DFT results

Within DFT-LDA, wurtzite-structure Al₀.₆₇Sc₀.₃₃N containing 2.08 at.% magnesium and 2.08 at.% hafnium relative to total cations (zero external stress, random alloy modelled by one Al₃₀Sc₁₆HfMgN₄₈ SQS, no domain walls) (remark: not checked against measurements) is found to have an elastic constant C11 of 304 GPa, an elastic constant C12 of 159 GPa, an elastic constant C13 of 142 GPa, an elastic constant C33 of 175 GPa and an elastic constant C44 of 102 GPa.
Y-doped wurtzite AlN (25% of cations replaced), dopants in full columns along [0001] (fully relaxed Al₃₆Y₁₂N₄₈ supercell, single-domain) was studied in GGA-PBEsol (remark: not checked against measurements), where its elastic constant C11 equals 263 GPa, its elastic constant C12 equals 134 GPa, its elastic constant C13 equals 106 GPa, its elastic constant C33 equals 259 GPa and its elastic constant C44 equals 83 GPa.
AlN (wurtzite), Gd content 8.33% of cation sites ((0001)-oriented film at 0% biaxial strain, single Al₄₄Gd₄N₄₈ special quasirandom structure, monodomain) was studied in GGA-PBEsol (remark: not checked against measurements), where its elastic constant C11 equals 331 GPa, its elastic constant C12 equals 135 GPa, its elastic constant C13 equals 114 GPa, its elastic constant C33 equals 307 GPa and its elastic constant C44 equals 98 GPa.
Within DFT-LDA, wurtzite AlN with Lu on 50% of the cation sites (stress-free, one quasi-random Al24Lu24N48 cell, single domain) (remark: not checked against measurements) is found to have an elastic constant C11 of 248 GPa, an elastic constant C12 of 147 GPa, an elastic constant C13 of 134 GPa, an elastic constant C33 of 158 GPa and an elastic constant C44 of 91 GPa.
Al₀.₇₅Sc₀.₂₅N (wurtzite), La content 16.7% of cation sites ((0001)-oriented film at -2% biaxial strain, single Al₂₈Sc₁₂La₈N₄₈ special quasirandom structure, monodomain) was studied in r2SCAN+rVV10 (remark: not checked against measurements), where its elastic constant C11 equals 222 GPa, its elastic constant C12 equals 138 GPa, its elastic constant C13 equals 116 GPa, its elastic constant C33 equals 250 GPa and its elastic constant C44 equals 54 GPa.
polar orthorhombic (Pca21) Hf0.5Zr0.5O2 ((111) film at 0% biaxial strain, one quasi-random Hf16Zr16O64 cell, single domain, axis 1 the long one and 3 along the polarization as counted from fluorite) was studied in r2SCAN+rVV10 (remark: not checked against measurements), where its elastic constant C11 equals 396 GPa, its elastic constant C22 equals 405 GPa, its elastic constant C33 equals 391 GPa, its elastic constant C23 equals 131 GPa, its elastic constant C13 equals 116 GPa and its elastic constant C12 equals 154 GPa.
Within GGA-PBEsol, ZnO (wurtzite), Be content 33.3% of cation sites (zero external stress, random alloy modelled by one Zn₃₂Be₁₆O₄₈ SQS, no domain walls) (remark: not checked against measurements) is found to have an elastic constant C11 of 237 GPa, an elastic constant C12 of 119 GPa, an elastic constant C13 of 110 GPa, an elastic constant C33 of 254 GPa and an elastic constant C44 of 54 GPa.
Within DFT-LDA, polar orthorhombic (Pca21) ZrO₂ with Sr on 3.12% of the cation sites and compensating vacancies on 1.56% of the O sites ((001) film, 0% biaxial strain, Zr₃₁SrO₆₃ SQS cell, single domain, axis 1 = long axis, axis 3 ∥ P (fluorite reference)) (remark: not checked against measurements) is found to have an elastic constant C11 of 382 GPa, an elastic constant C22 of 369 GPa, an elastic constant C33 of 359 GPa, an elastic constant C23 of 125 GPa, an elastic constant C13 of 127 GPa and an elastic constant C12 of 158 GPa.